Simulation summary

When interstitial N in monoclinic ZrO2 (space group P21/c) (charge +2, spin 1/2, about C1 symmetry, nucleus: Zr with 7 O at 2.03 to 2.28 Å, 2.96 Å from the atom with the most spin) is calculated with HSE06 hybrid DFT (remark: the isotropic part is numerically unsure by about 3 MHz; the isotropic part lacks core polarization), the ⁹¹Zr Fermi contact term A_iso is -14.1 MHz.
We ran HSE06 hybrid DFT on a vacancy–aluminum defect pair (VO–AlHf) in HZO (HfZrO4) (space group Pc, no. 7) (polar orthorhombic phase, Hf and Zr in alternate (001) planes, charge 0, spin 1/2, on the O site with 2 Hf and 2 Zr at a mean 2.19 Å, about C1 symmetry, nucleus: Zr with 6 O at 2.03 to 2.26 Å, 3.52 Å from the atom with the most spin) (remark: hardly checked against measurements for such a metal; much of the isotropic part may be the PAW potential's error; the isotropic part is numerically unsure by about 3 MHz; the orbital term is left out, and may be large; the isotropic part lacks core polarization) and found that its ⁹¹Zr Fermi contact term A_iso is -60.1 MHz.